Computed values

Crystal  Space group  System  Method  Surface energy γ [J/m^2]
RbKPt4  F-43m  (110) surface  r2SCAN+rVV10  1.21
RaPtP(210) surface  P2_13, #198  -  r2SCAN meta-GGA  0.60